NH2 adsorbed on Ru(0001) precovered with 1.3 dmbd per nm², 1.59 nm² cell, dmbd: 2,3-dimethylbutadiene
functional: rev-vdW-DF2
remark: this method missed its lab check on clean surfaces
formation energy with NH3(g) and H2(g) as reference states: -0.61 eV

an interstitial N2 molecule in amorphous InGaZnO4 of low density (5.24 g/cm³), at a site beside a void where it rests at charge 0 as an N2 molecule, with N bonded to no metal, and N bonded to no metal, Fermi level at the conduction band minimum, against N2 gas
functional: HSE06
remark: a learned potential made the glass; not checked against measurements; without dispersion; one site in one model
energy of formation for charge state 0: 0.03 eV